Q: What does DFT-r2SCAN give for IrYB in P-6m2?
A: The electrons per atom (filled shells, Y 4d) is 1.9, the band centre from the Fermi level (filled shells, Y 4d) is -2.90 eV, the electrons per atom (filled shells, Ir 5d) is 7.9, the band centre from the Fermi level (filled shells, Ir 5d) is -3.66 eV, the electrons per atom (filled shells, B 2p) is 2.5 and the band centre from the Fermi level (filled shells, B 2p) is -4.12 eV.